Computed values

Compound; Symmetry; lab value; Method; Theoretical direct gap Eg,dir [eV]
InGaPAs; I212121; -; PBE; 0.236
wurtzite CuCl; P63mc; CuCl (F-43m): band gap 3.4 eV (direct); PBE; 0.959